r2SCAN predicts that NaCu₄Cd₂ZnGa₄ in P4/mbm, no. 127 has a net magnetic moment μ of 0.0 Bohr magnetons per atom. r²SCAN+rVV10 gives Cs₂K₂MgIn₂As₄ in C2/m, no. 12 a net magnetic moment μ of 0.0 Bohr magnetons per atom.